Computed values

formula; space group; case; functional; remark; result; measured
α-CsCl; Pm-3m; (110) surface, ending in CsCl over CsCl, from the bulk band edges; r2SCAN+rVV10; -; electron affinity 0.25 eV; -
tetragonal ordered Hf0.75Zr0.25O2; I-42m, #121; Co-on-Hf substitution (Co_Hf), site 4d at 0 0.5 0.25; r2SCAN with HSE06 band edges; further charges may be stable; emission width at 300 K (electron capture at charge -1) 0.66 eV; -
cubic W; Pm-3n, #223; (111) slab, terminated by half a layer of W over 3 W; DFT (r2SCAN); -; work function 4.33 eV; W (Im-3m): work function = 4.4 eV ((111) face, effective thermionic value, recommended, thermionic emission)
triclinic Sr2BiV3O11; P-1, #2; (10-1) slab, terminated by O over O, O, SrO, SrVO, BiVO2 and V; DFT (r2SCAN); -; surface energy 0.53 J/m²; -